DFT results

With r2SCAN, we obtain for trigonal mercury platinum telluride HgPt4Te3 [P-3m1] a crystallographic density D_x of 12.30 g/cm^3, a decomposition energy (negative if stable) of 42 meV/atom, an atomisation energy per atom of 4.02 eV per atom and a DOS at E_F of 0.27 per eV per atom.
Calculations on orthorhombic calcium mercury selenide CaHgSe2 [Pnnm] with r2SCAN yield a magnetic moment per atom of 0.00 μ_B/atom.
Calculations on monoclinic Rb2Sb4O11 [C2/m] with r2SCAN yield an E_form of -1.68 eV per atom.
With r2SCAN+U, we obtain for CsCuMo3O10 [Pnma] a V/N of 15.5 Å^3/atom.
With r2SCANh, we obtain for monoclinic cadmium aluminum tin oxide CdAl16Sn7O32 [Pm] a V/N of 13.9 Å^3/atom.
Calculations on ε-titanium(II) oxide with r2SCAN+U yield a magnetic moment per atom of 0.00 μ_B/atom.
Calculations on orthorhombic Er-Pt-Ga compound Er2Pt9Ga3 [Cmcm] with r2SCAN yield a crystallographic density D_x of 16.51 g/cm^3, a decomposition energy (negative if stable) of 12 meV/atom and a DOS at E_F of 0.32 per eV per atom.
With HSE06, we obtain for monoclinic calcium lead sulfide Ca3PbS4 [P21/m] a theoretical minimum direct band gap of 3.16 eV and a theoretical band gap with SOC of 2.64 eV.
Calculations on the (0001) surface of hexagonal dititanium trisulfide [P63/mmc] with r2SCAN yield a γ_surf of 0.05 J m⁻².
With r2SCAN, we obtain for tetragonal Ta-Al-Bi compound Ta6AlBi [P4/mmm] a magnetic moment per atom of 0.00 μ_B/atom.
Calculations on YBeAlO4 [Pnma] with r2SCAN yield a theoretical minimum direct band gap of 5.56 eV.
With r2SCAN, we obtain for LiNi8Ga3O16 [C2] an E_form of -1.43 eV per atom.
Calculations on monoclinic beryllium zirconium nitride Be4ZrN4 [C2/c] with QSGW with the vertex yield a vertex-corrected QSGW band gap of 4.40 eV and a lowest direct QP bandgap (QSGW incl. vertex correction) of 4.40 eV.
Calculations on triclinic Mn2AuInTe2O12 [P-1] with r2SCAN+U (remark: with spin-orbit coupling) yield a decomposition energy (negative if stable) of 46 meV/atom.
With r2SCAN+rVV10, we obtain for a neutral indium monovacancy in tetragonal magnesium indium selenide MgIn10Se16 [P-4m2] (indium-rich environment) an E_form of 3.55 eV.
With r2SCAN+U, we obtain for monoclinic nickel manganese fluoride NiMnF4 [P21/c] a crystallographic density D_x of 4.75 g/cm^3 and a decomposition energy (negative if stable) of 21 meV/atom.
With r2SCAN, we obtain for monoclinic copper indium niobium oxide CuIn4Nb5O20 [P2/c] a magnetic moment per atom of 0.00 μ_B/atom.
With r2SCAN, we obtain for the (10-10) surface of Sc2WRe3 [P63/mmc] a work function of 3.66 eV.
With r2SCAN+rVV10, we obtain for the (0001) surface of rhombohedral cesium barium oxide Cs2BaO2 [R-3m] a semilocal ionization energy of 1.60 eV and a semilocal EA of -0.06 eV.
With r2SCAN, with faces that a learned potential relaxed and DFT didn't, we obtain for cubic zirconium ruthenium antimonide Zr2RuSb2 [F-43m] a formation energy of a 5 nm nanoparticle from MLIP-relaxed slabs (no DFT relaxation) of -0.420 eV per atom.
With r2SCAN, we obtain for the (116) surface of tetragonal Mg-Pt-Ga compound Mg3Pt17Ga4 [I4/mmm] a work function of 4.87 eV.
Calculations on the (110) surface of BaCuSi [P213] with r2SCAN+rVV10 yield a γ_surf of 0.88 J m⁻².
With r2SCAN, we obtain for the (10-1) surface of monoclinic K2SbOF5 [P21/m] a γ_surf of 0.18 J m⁻².
With r2SCAN+rVV10, we obtain for SrIn2P2 [P63/mmc] an E_form of -0.78 eV per atom.